{"formula": "slab model of the orthorhombic Pca21 HfO₂ (011) surface (free-standing, 12 cation layers)", "case": "polar axis c, with 1 × (OH⁻ added on the positive face and H⁺ added on the negative face) per 37 Å² cell", "xc": "r²SCAN+rVV10", "remark": "not checked against measurements", "average net cation charge from Bader analysis in cation layer 1, counted from the face with positive bound charge [e]": 2.61, "average net cation charge from Bader analysis in cation layer 2, counted from the face with positive bound charge [e]": 2.64, "average net cation charge from Bader analysis in cation layer 3, counted from the face with positive bound charge [e]": 2.66, "average net cation charge from Bader analysis in cation layer 4, counted from the face with positive bound charge [e]": 2.66, "average net cation charge from Bader analysis in cation layer 5, counted from the face with positive bound charge [e]": 2.66, "average net cation charge from Bader analysis in cation layer 6, counted from the face with positive bound charge [e]": 2.66}
{"formula": "amorphous Si₃N₄, surface groups: 4.3 NH₂/nm² + 4.3 NH/nm²", "case": "reaction [C6H5S]* + MoO2Cl2 → Cl* + [C6H5S]MoO2Cl at a full inhibitor layer of benzenethiol (bound by PhSH + NH2* → C6H5S* + NH3; 3.4 per nm²), 1.16 nm² cell", "xc": "r²SCAN+rVV10", "remark": "not checked against measurements; its edge-sharing tetrahedra may be unusually reactive; one patch of a glass that a learned potential made; the slab has a lower form", "apparent barrier (transition state vs. separated reactants) [eV]": 0.95, "barrier height measured from the adsorbed state [eV]": 1.56, "energy change of reaction from isolated reactants to adsorbed products [eV]": -0.61, "ΔEr for non-interacting reactants going to non-interacting products [eV]": 0.17}
{"formula": "Bi-doped Ge (Fd-3m, 3.4×10²⁰ cm⁻³, 0.781 at.% substitutional Bi)", "case": "periodic array of neutral dopants, at the undoped r2SCAN lattice, no spin-orbit coupling, conduction band edge taken at L", "xc": "LAK on r²SCAN geometries", "remark": "the same calculation in HSE06 missed its lab check; the sampled k-points may miss some valleys", "absorption-edge blueshift for the pristine host with as many added electrons and a uniform compensating background [eV]": 0.256, "electron effective mass from the plasma frequency (undoped host in jellium, same n) [m0]": 0.158, "unscreened free-carrier plasma energy of the undoped crystal with as many electrons and a uniform neutralising background [eV]": 1.73}
{"formula": "reaction Al(N(CH3)2)2(Me-amd)* → Al(N(CH3)2)2* + Me-amd* on Al-terminated θ-CuAl2(001)", "case": "Me-amd: N,N'-dimethylacetamidinate", "xc": "rev-vdW-DF2", "remark": "this method puts whole depositions too far uphill", "surface reaction energy ΔE, each adsorbate in its own cell [eV]": -0.27}
{"formula": "O interstitial in amorphous InGaZnO₄", "case": "at a site where it rests at charge 0 as a peroxide ion, with O bonded to Ga at 1.95 Å, In at 2.29 Å, and O bonded to Ga at 1.90 Å, Zn at 1.97 Å", "xc": "DD-PBE0", "remark": "a learned potential made the glass; not checked against measurements, and a related check on crystals missed; a single hole may be bound too weakly; one site in one model", "correlation energy U [eV]": -1.27}
{"formula": "gas-phase dissociation RhCp(NCMe)⁺ → RhCp + MeCN⁺", "case": "NCMe: acetonitrile", "xc": "ωB97M-V//ωB97X-D3(BJ)", "remark": "not checked against measurements", "E_diss at 0 K [eV]": 7.29}
{"formula": "amorphous SiO₂ with a surface OH density of 4.1 nm⁻²", "case": "band of the torsion of CH3 bonded to N (mixed with the skeletal bend at Si bonded to two C, N and O; skeletal bend at Si bonded to four O; 2 modes per cell) at the reacting site after the step O-H* + SiMe3(NMe2) → O-SiMe2(NMe2)* + CH4, 1.5 nm² cell", "xc": "rev-vdW-DF2", "remark": "not checked against measurements; one small patch, and a learned potential made the glass; the product may have lower forms; less sure, as it couples to atoms that were held", "integrated IR absorption intensity per cell, polarised along the surface normal [km/mol]": 1.2}
{"formula": "Hf₀.₅Zr₀.₅O₂:La (Pca2₁, 6.25% cation-site substitution, 1.56% of O sites vacant for charge balance)", "case": "clamped to the polar phase's (111) plane at 0% biaxial strain, in its own lowest orientation, one quasi-random Hf15Zr15La2O63 cell", "xc": "LDA", "remark": "not checked against measurements", "minimum pseudocubic lattice parameter [Å]": 5.024, "second-longest pseudocubic lattice parameter [Å]": 5.065, "max(apc, bpc, cpc) [Å]": 5.220}
{"formula": "amorphous phase of In-Ga-Zn-O with 2:2:1 cation stoichiometry", "case": "O atom (bonded to 1 In, 1 Ga and 2 Zn at 1.87 to 2.36 Å), defect-free, quenched sample 7", "xc": "LAK on r²SCAN geometries", "remark": "such values missed their lab check; a learned potential made the glass", "NQCC C_Q for ¹⁷O [MHz]": 1.92}
{"formula": "interstitial H in amorphous In-Ga-O with an In/Ga atomic ratio of 1/1", "case": "charge +1, as a hydroxyl whose O is bonded to Ga at 1.96 Å, In at 2.09 Å, with the next O 1.6 Å from H", "xc": "r²SCAN", "remark": "a learned potential made the glass; this method's wavenumbers just missed their lab check", "harmonic vibrational frequency of the O-H stretch [cm^-1]": 2847, "O-H bond length [Å]": 1.008, "net Bader charge of H [e]": 0.64}
{"formula": "rock-salt ScN", "sg": "Fm-3m", "xc": "optB88-vdW//rev-vdW-DF2", "remark": "not checked against measurements", "ΔHf(298 K) from Sc(s) and N₂(g, 1 bar), harmonic approximation [eV atom⁻¹]": -2.169}
{"formula": "monoclinic HfZrO₄", "sg": "Pc", "case": "Rh_Hf, an ordered alloy, in its lowest form at each charge", "xc": "r²SCAN", "remark": "the supercell may bias an open shell's anisotropy; not checked against measurements", "formation energy sensitivity to equibiaxial tensile strain in the (001) plane for the defect with charge 0, ∂E_form/∂ε [meV/%]": 1, "strain coefficient of the formation energy for uniaxial stress along [100], tension positive, charge state q = 0 [meV/%]": -24}
{"formula": "surface-fluorinated α-Al₂O₃(0001), 15.3 F nm⁻²", "case": "reaction Al* + 3 F* + Zn(C2H5)2(g) → Al vacancy + AlF2(C2H5)(g) + ZnF(C2H5)(g) at a top Al atom (originally bonded to 3 O and 3 F), 1.37 nm² cell", "xc": "rev-vdW-DF2//r²SCAN+rVV10", "remark": "r2SCAN+rVV10 missed its lab check on which materials etch", "total reaction energy per atom removed [eV]": 4.50}
{"formula": "the gas-phase dissociative ionization e⁻ + Nb(SiH3)Cl4 → NbCl4 + SiH3⁺ + 2 e⁻", "xc": "ωB97M-V//ωB97X-D3(BJ)", "remark": "not checked against measurements", "thermodynamic energy threshold E_thr at 0 K [eV]": 9.34}
{"formula": "a-Ga-Zn-O (cation ratio Ga:Zn = 2:1)", "case": "O vacancy (charge +1; the missing O was bonded to 1 Ga and 2 Zn; nearest metals Zn at 1.5 Å, Ga at 2.0 Å, Zn at 2.8 Å, Ga at 3.0 Å and Zn at 3.1 Å)", "xc": "HSE06", "remark": "not checked against measurements; a learned potential made the glass", "energy relative to the average of the states with one more and one fewer electron (positive means this form is never stable) [eV]": 0.83}
{"formula": "a-Ga-Zn-O (cation ratio Ga:Zn = 1:5)", "case": "H atom (of a hydroxyl; nearest O at 0.980 and 2.10 Å; its O has Zn at 1.97 Å (which has 4 O), Zn at 2.05 Å (4 O), Zn at 2.06 Å (4 O)) at interstitial H (charge -1; as a hydroxyl; nearest metals Zn at 2.5 Å, Zn at 2.6 Å, Zn at 2.7 Å, Zn at 3.0 Å and Zn at 3.0 Å)", "xc": "LAK on r²SCAN geometries", "remark": "such values missed their lab check, which had only other elements; a learned potential made the glass; it may ionize in a larger cell; metals trap two of the electrons, and in HSE06 such forms are almost never as stable as charge +1", "²H quadrupole coupling C_Q (eQV_zz/h) [MHz]": 0.254, "asymmetry parameter η of the electric field gradient tensor": 0.02}
{"formula": "free-standing (0001) film of 4 cation layers cut from hexagonal (P-3m1) La2O3", "case": "indexed on a 3.9 × 3.9 × 6.1 Å cell, 2×2 cell, with 3 H2O taken up on each face per 53 Å² cell", "xc": "one-shot HSE06 on r²SCAN+rVV10 orbitals and geometries", "remark": "the same calculation in r2SCAN+rVV10 missed its lab check; the film left that phase as it relaxed, and what it became depends on the search; the phase may yet survive in DFT", "total-energy change on adsorption per H₂O added to the pristine slab (negative if stabilizing) [eV]": -1.286}
{"formula": "gas-phase dissociative electron attachment e⁻ + NbO(OMe)3 → NbO(OMe)2 + OCH3⁻", "xc": "B2GP-PLYP-D3(BJ)//ωB97X-D3(BJ)", "remark": "not checked against measurements", "thermodynamic energy threshold E_thr at 0 K [eV]": 3.19}
{"formula": "ZnMe2 adsorbed on fluorinated bixbyite In2O3(111), with 10.1 F per nm²", "case": "coverage 0.56 per nm², intact", "xc": "r²SCAN+rVV10", "remark": "not checked against measurements; the gap nearly closes, so it's sensitive to the cell and method; one of several forms of this termination; at best metastable, as a reacted form is lower in r2SCAN+rVV10", "Ead (negative values indicate attraction to the surface) [eV]": -0.85}
{"formula": "MoO(CH₃)F₃ adsorbate on Mo(110)", "xc": "RPBE//rev-vdW-DF2", "remark": "the same calculation in rev-vdW-DF2 missed its lab check; some starts fell apart, so it may be short-lived", "formation energy referenced to solid Mo and gas-phase CH₄, HF, H₂O and H₂ [eV]": -1.94}
{"formula": "HfI₄/α-MoO₃(010) (clean surface)", "case": "coverage 0.77 per nm², intact", "xc": "r²SCAN+rVV10", "remark": "the gap nearly closes, so it's sensitive to the cell and method; at best metastable, as a reacted form is lower in r2SCAN+rVV10", "d_min(Hf_ads-O_surf) [Å]": 2.23, "maximum change in Hf–I bond length upon adsorption [Å]": 0.082}
{"formula": "SnO₂ (P42/mnm) heavily doped with Cl to 1.7×10²¹ cm⁻³ (3.12% substitution of O)", "case": "periodic array of neutral dopants, at the undoped r2SCAN lattice, site symmetry mm2, no spin-orbit coupling", "xc": "r²SCAN", "remark": "the same calculation in HSE06 missed its lab check; another form is close in energy, and other methods may prefer it", "height of the Fermi level above the valence band top [eV]": 3.330, "shift of the absorption edge to higher energy [eV]": 1.780, "m*_opt (electrons) [m0]": 0.468, "unscreened plasma energy ħω_p [eV]": 2.25}
{"formula": "interstitial Mg atom in fluorinated silicate glass (SiOF) containing 7% F", "case": "charge 0, mean over cells' lowest sites", "xc": "r²SCAN", "remark": "this method missed its lab check; the glass is a bond-switching model", "minimum interatomic distance to Mg [Å]": 1.85}
{"formula": "the Σ3 (112)[1-10] symmetric tilt grain boundary in diamond-cubic Ge", "xc": "HSE06", "remark": "not checked against measurements", "work of separation per unit area [J m⁻²]": 1.98}
{"formula": "pristine TiN (100) facet", "case": "C atom (in C9H17HfN2; bonded to 3 H and N; one of 4 alike) of the adsorbed product of the step HfCp(NMe2)3 → Hf(C5H5)(NMe2)2* + NMe2*, coverage 0.86 per nm²", "xc": "r²SCAN+rVV10", "remark": "the program warned about the relaxation's electronic state; the product may have lower forms", "shortest C–H bond length [Å]": 1.08, "maximum bond distance r_max(C–H) [Å]": 1.10, "bonded C–N distance [Å]": 1.46, "perpendicular height above the outermost heavy atom of the adsorbate-free substrate [Å]": 2.9}
{"formula": "pyrochlore Bi₂Ir₂O₇", "case": "r2SCAN structure", "xc": "LAK", "ρ₀λ product (constant mean free path approximation) [×10⁻¹⁶ Ω m²]": 22.7}
{"formula": "aqueous conversion of [TiO(C3H2O4)(OH)2]²⁻ (square pyramidal, singlet, ligand bound by 2 carboxyl O) to [TiO(C3H2O4)(OH)2(H2O)]²⁻ (octahedral, singlet, ligand bound by 2 carboxyl O)", "case": "balanced by liquid water; ligand, in any protonation state: malonate", "xc": "ωB97M-V/SMD//B3LYP-D4 with 12 explicit outer waters and a learned potential's vibrations", "remark": "not checked against measurements; unsure by about 10 kJ/mol", "standard ΔG at 25 °C [kJ/mol]": 26.0}
{"formula": "a free-standing (011) film of 8 cation layers cut from polar orthorhombic (Pca21) ZrO2", "case": "polar axis c, 1×2 cell, with 3 × (OH⁻ added on the positive face and H⁺ added on the negative face) per 76 Å² cell", "xc": "PBEsol on r²SCAN+rVV10 geometries", "remark": "not checked against measurements; it may have no barrier to the lower form; sensitive to the arrangement of H; only metastable", "vacuum level difference between the polar faces (positive minus negative) [eV]": -0.07}
{"formula": "*SiH₂ → *SiH + *H over Ru(0001)", "xc": "optB88-vdW//rev-vdW-DF2", "remark": "the same calculation in rev-vdW-DF2 missed its lab check", "Ea from the adsorbed reactant [eV]": 0.02}
{"formula": "the reaction BOC(CF3)(CHC(CF3)(O))* → hfac* + B* on Ir(211)", "case": "hfac: hexafluoroacetylacetonate", "xc": "optB88-vdW//rev-vdW-DF2", "remark": "not checked against measurements", "surface reaction energy ΔE, each adsorbate in its own cell [eV]": 0.47}
{"formula": "a bilayer of H-WSTe (Te-W-S from the bottom) on WSe2 with its upper layer shifted 5/12 of the cell's long diagonal from AbA AbA stacking", "case": "sites lettered from the bottom, anions in capitals, strained to a common lattice, AbA BcB is at 1/3", "xc": "r²SCAN+rVV10", "remark": "not checked against measurements", "energy measured from that of the AbA BcB registry [meV per unit cell]": 6.27, "interlayer distance between facing atomic planes [Å]": 3.569, "Δφ (electrostatic potential in vacuum, above minus below) [mV]": -1403.5}
{"formula": "adsorbate-free Si(001)-(2×1)", "case": "reaction SiHCl3(g) → SiCl3* + H* (dissociative adsorption) at the two atoms of one dimer (bare Ge and bare Ge), 2.36 nm² cell", "xc": "RPBE//r²SCAN+rVV10", "remark": "r2SCAN+rVV10 missed its lab check on barriers", "ΔE‡ (from the adsorbed state) [eV]": 0.63, "apparent activation energy (TS relative to the separated reactants) [eV]": 0.83, "backward reaction barrier [eV]": 1.68, "Ea,overall (largest energy increase from any state to a later one) [eV]": 0.83}